[HSE06 hybrid DFT] MgSc5Mn3Ni3 (Imm2) (remark: doubtful): formation energy = -0.23 eV atom⁻¹
[r2SCAN+rVV10] Ag4Au5Pd (P2/m): formation energy = -0.09 eV atom⁻¹
[r2SCAN meta-GGA] HfSb (P63/mmc): formation energy = -0.54 eV atom⁻¹
[vdW-DF2] Zr2PtPd3Si4 (P-4m2): formation energy = -0.45 eV atom⁻¹
[PET-OMat-S (machine-learned potential)] Co5Al4Si (P4/mmm): formation energy = -0.59 eV atom⁻¹
[r2SCAN meta-GGA] CrTi2NbN4 (R3m): formation energy = -1.47 eV atom⁻¹
[DFT (PBEsol)] Sc4Ru2NiGa (R-3m): formation energy = -0.57 eV atom⁻¹
[r2SCAN meta-GGA] Zr4ZnCdC2 (P-6m2): formation energy = -0.64 eV atom⁻¹
[DFT (PBEsol)] CoNiAs (P4/nmm): formation energy = -0.30 eV atom⁻¹
[HSE06 hybrid DFT] GaSiGe2C3N (Pm): formation energy = 0.00 eV atom⁻¹
[r2SCAN meta-GGA] Zn2AlNO2 (Cmc21): formation energy = -1.73 eV atom⁻¹
[MS2] TiCoGe (Pnma) (remark: doubtful: it includes the strain energy of another functional's geometry): formation energy = -0.66 eV atom⁻¹
[vdW-DF3-opt2] Mg4PdRh (Cmmm): formation energy = -0.45 eV atom⁻¹
[r2SCAN meta-GGA] Sc8TeSe3 (I4mm): formation energy = -1.09 eV atom⁻¹
[r2SCAN meta-GGA] Cs2HfClBr5 (I4mm): formation energy = -2.10 eV atom⁻¹
[DFT (PBEsol)] Co5Ni3Ru2 (Amm2): formation energy = 0.09 eV atom⁻¹